Simulation summary

| crystal | system | method | remark | segregation energy from its most stable site in bulk Mo (negative if bound) (most stable site) [eV] |
|---|---|---|---|---|
| bcc Mo Σ3 (112)[1-10] coherent twin boundary with H at the boundary | solute coverage of 1.37 nm⁻² | RPBE | the same calculation in r2SCAN missed its lab check | -0.52 |